DFT results

Sr3Al3TaSi2O14 [P321, #150] by r2SCAN → rms vibrational amplitude of silicon in the c direction at 298 K 0.068 Å, rms displacement of Si perpendicular to c at 298 K 0.070 Å, rms vibrational amplitude of oxygen in the c direction at 298 K 0.085 Å, rms displacement of O perpendicular to c at 298 K 0.093 Å